Ga$_4$Al$_2$P$_5$Sb in Pm, No. 6, lattice parameters set to Ga$_4$Al$_2$As$_5$Sb values; DFT-HSE06; calculated bandgap energy 0.98 eV
Mg$_2$GeSiO$_6$ in R3, No. 146, ordered, space group R3, 12% unlike pairs; MACE-MPA-0 (machine-learned potential); E − E(R3 order, 25% unlike pairs) 128.3 meV/atom
Co$_2$Cu in P-3m1, No. 164, -1.5% equibiaxial strain in (0001); DFT-PBEsol; lattice parameter along the a axis 2.428 Å; unit-cell parameter c 6.160 Å; ρ 9.582 g/cc; mean distance to the closest neighbouring atom 2.400 Å; minimum first-shell coordination distance d$_{min}$ of Co 2.387 Å; distance from Co to its farthest first-shell neighbor 2.536 Å
MgCd$_3$O$_4$ in P3m1, No. 156; PBE+D3(BJ); calculated lowest direct band-gap energy E$_{dir}$ 0.177 eV
FeCoO$_3$ in R-3, No. 148; DFT-r2SCAN; magnetic moment 0.20 μ_B/atom
Al3Ti2N3O4 in I-4m2; DFT-PBEsol (remark: doubtful); DOS within ~0.4 eV of E$_F$ 0.330 states/eV per atom
Heusler MnFe2Al in Fm-3m; DFT-r2SCAN (remark: not the ground state); mean Fermi speed 1.884 10⁵ m/s; maximum atom-resolved spin moment 2.292 Bohr magnetons
ZrHfGe$_2$Si$_2$ in C2, No. 5; DFT-PBEsol; DOS within ~0.2 eV of E$_F$ 0.312 states/eV per atom
Hg5STe4 in R3m; DFT (LDA); E$_f$ -0.14 eV per atom
Bi3SbS3Te3, sheet, -2% biaxial strain in its plane; HSE06@PBE; calculated lowest direct band-gap energy E$_{dir}$ 1.634 eV
WMoTe4, sheet, +1% biaxial strain in its plane; DFT-PBE (remark: doubtful); DOS within ~0.2 eV of E$_F$ 0.159 states/eV per atom
TaNbCo$_6$ in P-6m2, No. 187; WC (remark: doubtful: it includes the strain energy of another functional's geometry); E$_f$ -0.25 eV per atom
HfOS in P213; DFT-r2SCAN; mean atomic volume 15.3 Å^3/atom
TiNbNi4 in F-43m; DFT-PBEsol; ρ 8.457 g/cc; mean distance to the closest neighbouring atom 2.487 Å; lattice parameter along the a axis 6.657 Å; mean Ni-site bond distance (CN = 6) 2.354 Å
CdZn$_3$SeTe$_3$ in Pmm2, No. 25; RPBE; E$_f$ -0.46 eV per atom
VMnNiSi in I-4m2, at 16 GPa; DFT-PBE; lattice parameter along the a axis 3.941 Å; unit-cell parameter c 5.572 Å; ρ 7.392 g/cc; mean distance to the closest neighbouring atom 2.413 Å; mean Mn-site bond distance (CN = 14) 2.573 Å